{"compound": "unsupported (001) nanosheet comprising 6 cationic layers of orthorhombic Pca21-ZrO2", "system": "polar axis c, at +3% biaxial strain, with 1 × (OH⁻ added on the positive face and H⁺ added on the negative face) per 28 Å² cell", "method": "HSE06 on r2SCAN+rVV10 geometries", "remark": "not checked against measurements; sensitive to the arrangement of H; the k-mesh can miss a band edge", "ionisation energy (polarization's positive face) [eV]": 7.49, "ionisation energy (polarization's negative face) [eV]": 6.95, "electron affinity (polarization's positive face) [eV]": 2.48, "electron affinity (polarization's negative face) [eV]": 1.94, "calculated band gap (counting any surface states) [eV]": 5.0}
{"compound": "a free-standing (100) film of 6 cation layers cut from non-polar orthorhombic (Pbcn) HfO2", "system": "indexed on a 4.9 × 5.7 × 5.2 Å cell, with 2 H2O taken up on each face per 30 Å² cell", "method": "HSE06 on r2SCAN+rVV10 geometries", "remark": "not checked against measurements; sensitive to the arrangement of H; the k-mesh can miss a band edge", "ionisation energy (mean of both faces) [eV]": 8.35, "electron affinity (mean of both faces) [eV]": 1.69, "calculated band gap (counting any surface states) [eV]": 6.7}
{"compound": "unsupported (110) nanosheet of 5 cation layers taken from the Pbcn polymorph of TiO2 (isostructural with α-PbO2)", "system": "indexed on a 4.5 × 5.5 × 4.9 Å cell, bare", "method": "one-shot HSE06 on r2SCAN+rVV10 orbitals and geometries", "remark": "not checked against measurements; the k-mesh can miss a band edge", "ionisation energy (mean of both faces) [eV]": 8.20}
{"compound": "3-cation-layer α-Ga2O3(11-20) slab (corundum, R-3c) in vacuum", "system": "indexed on a 5.0 × 5.0 × 13.4 Å cell, bare", "method": "one-shot HSE06 on r2SCAN+rVV10 orbitals and geometries", "remark": "this method missed its lab check; it may have no barrier to the lower form; only metastable; the k-mesh can miss a band edge", "ionisation energy (from the bulk band edge, mean of both faces) [eV]": 9.45}
{"compound": "vacuum-separated Hf0.5Zr0.5O2 (001) slab containing 6 cation planes and constructed from the nonpolar orthorhombic structure (space group Pbcn)", "system": "indexed on a 5.0 × 5.7 × 5.2 Å cell, Hf and Zr in alternate planes, with 2 H2O taken up on each face per 28 Å² cell", "method": "r2SCAN+rVV10", "remark": "not checked against measurements; sensitive to the arrangement of H; the k-mesh can miss a band edge", "ionisation energy (mean of both faces) [eV]": 6.99, "electron affinity (mean of both faces) [eV]": 2.02, "calculated band gap (counting any surface states) [eV]": 5.0}
{"compound": "substrate-free film of 4 cation planes cut parallel to (100) from a halite-type GaN crystal (Fm-3m)", "system": "bare", "method": "r2SCAN+rVV10", "remark": "not checked against measurements; the k-mesh can miss a band edge", "ionisation energy (mean of both faces) [eV]": 4.82, "electron affinity (mean of both faces) [eV]": 4.07, "calculated band gap (counting any surface states) [eV]": 0.8}
{"compound": "(0001) slab in vacuum with 3 cation layers cleaved from bulk wurtzite ZnO (space group P6_3mc)", "system": "2×2 cell, with 1 × (O²⁻ added on the positive face and O²⁻ taken off on the negative face) per 36 Å² cell", "method": "one-shot HSE06 on r2SCAN+rVV10 orbitals and geometries", "remark": "not checked against measurements; the k-mesh can miss a band edge", "ionisation energy (polarization's positive face) [eV]": 6.95, "ionisation energy (polarization's negative face) [eV]": 7.10, "electron affinity (polarization's positive face) [eV]": 5.24, "electron affinity (polarization's negative face) [eV]": 5.39, "calculated band gap (counting any surface states) [eV]": 1.7}
{"compound": "free-standing (100) film of 2 cation layers cut from body-centred tetragonal (P42/mnm) AlN", "system": "indexed on a 5.3 × 5.3 × 3.1 Å cell, bare", "method": "r2SCAN+rVV10", "remark": "not checked against measurements; the film left that phase as it relaxed, and what it became depends on the search; the k-mesh can miss a band edge", "ionisation energy (mean of both faces) [eV]": 5.95, "electron affinity (mean of both faces) [eV]": 1.47, "calculated band gap (counting any surface states) [eV]": 4.5}
{"compound": "free-standing (101) slab of tetragonal (P42/nmc) ZrO2 with 6 cation layers", "system": "indexed on a 3.6 × 3.6 × 5.2 Å cell, bare, doped with 1 Al for Zr and 1 interstitial H per 45 Å² cell, dopants in the outermost cation layer", "method": "r2SCAN+rVV10", "remark": "not checked against measurements; the k-mesh can miss a band edge", "ionisation energy (face near the dopants) [eV]": 6.70, "ionisation energy (far face) [eV]": 7.15, "electron affinity (face near the dopants) [eV]": 2.44, "electron affinity (far face) [eV]": 2.89, "calculated band gap (counting any surface states) [eV]": 4.3}
{"compound": "a free-standing (100) film of 6 cation layers cut from polar orthorhombic (Pca21) ZrO2", "system": "polar axis c, 1×2 cell, bare, doped with 2 Y for Zr and 1 O vacancy per 51 Å² cell, dopants in the outermost cation layer", "method": "r2SCAN+rVV10", "remark": "not checked against measurements; the doped film is only metastable; the k-mesh can miss a band edge", "ionisation energy (face near the dopants) [eV]": 6.66, "ionisation energy (far face) [eV]": 7.58, "electron affinity (face near the dopants) [eV]": 2.65, "electron affinity (far face) [eV]": 3.57, "calculated band gap (counting any surface states) [eV]": 4.0}
{"compound": "a free-standing (100) film of 3 cation layers cut from θ (C2/m) Al2O3", "system": "indexed on a 11.8 × 2.9 × 5.6 Å cell, bare", "method": "r2SCAN+rVV10", "remark": "not checked against measurements; the k-mesh can miss a band edge", "ionisation energy (face with the higher vacuum level) [eV]": 8.51, "ionisation energy (face with the lower vacuum level) [eV]": 5.86, "electron affinity (face with the higher vacuum level) [eV]": 4.62, "electron affinity (face with the lower vacuum level) [eV]": 1.97, "calculated band gap (counting any surface states) [eV]": 3.9}
{"compound": "a free-standing (001) film of 6 cation layers cut from polar orthorhombic (Pca21) HfO2", "system": "polar axis c, 1×2 cell, with 2 × (OH⁻ added on the positive face and H⁺ added on the negative face), doped with 1 Ba for Hf and 1 O vacancy per 52 Å² cell, dopants in the middle layers", "method": "one-shot HSE06 on r2SCAN+rVV10 orbitals and geometries", "remark": "not checked against measurements; the doped film is only metastable; includes a lasting rearrangement of the host; sensitive to the arrangement of H; the k-mesh can miss a band edge", "ionisation energy (polarization's positive face) [eV]": 7.17, "ionisation energy (polarization's negative face) [eV]": 6.56, "electron affinity (polarization's positive face) [eV]": 1.95, "electron affinity (polarization's negative face) [eV]": 1.35, "calculated band gap (counting any surface states) [eV]": 5.2}